Simulation summary

DFT-PBEsol gives a two-dimensional crystal of AlBP2 an electron affinity χ of 3.7 eV.

DFT (LDA) gives the (0 0 1) Sc2AlN3 surface (Immm) (film thickness 18.5 Å) an electron affinity χ of 3.1 eV.

DFT (r2SCAN) gives a slab model of the (001) surface of GeO2 (approximately 9 Å thick, with Se on the outermost O sites) an electron affinity χ of 5.1 eV.

DFT-PBEsol gives the (010) surface of PbSO3 (P21/m) (8.0 Å film) an electron affinity χ of 3.5 eV.

WC predicts that the (11-20) surface of In2CO (R3m) (3.7 Å film) has an electron affinity χ of 4.5 eV.

rev-vdW-DF2 gives a sheet of BSb (Fmm2) (1 layer) an electron affinity χ of 4.3 eV.

PBE+D3(BJ) gives the (11-20) ordered Si0.5Ge0.25Sn0.25 surface (R3m) (6.2 Å film with H-terminated surfaces) an electron affinity χ of 3.2 eV.

HSE06@PBE gives the (11-20) CuPt-ordered Ga0.5Al0.5As surface (R3m) (film thickness 14.0 Å) an electron affinity χ of 4.1 eV.

DFT-PBE gives the (0 1 0) LaY3O6 surface (Cm) (film thickness 5.5 Å) an electron affinity χ of 1.4 eV.

HSE06@PBE predicts that the (1 1 0) cubic GaN surface (film thickness 8.0 Å) has an electron affinity χ of 4.0 eV. In the lab, GaN (P63mc) shows an electron affinity of 4.1 eV (n-type).

r2SCAN+rVV10 predicts that the (11-20) surface of HCdOCl (P63mc) (3.7 Å film) has an electron affinity χ of 3.8 eV.

DFT-PBE gives the (0001) beta-Ge3N4 surface (film thickness 6.2 Å) an electron affinity χ of 4.9 eV.

hybrid DFT (HSE06) gives a sheet of tetradymite-type Sb2SeTe2 (R-3m) (3 layers) an electron affinity χ of 4.3 eV.

PBE+D3(BJ) predicts that the (11-20) GeSiCSn surface (P3m1) (film thickness 7.4 Å) has an electron affinity χ of 4.2 eV.

r2SCAN+D4 gives a two-dimensional crystal of CdCl2 (R-3m) (2-layer stack) an electron affinity χ of 3.9 eV.

DFT-PBEsol predicts that the (1 0 0) ordered Ca0.5Sr0.5O2 surface (I422) (film thickness 9.7 Å) has an electron affinity χ of 1.3 eV.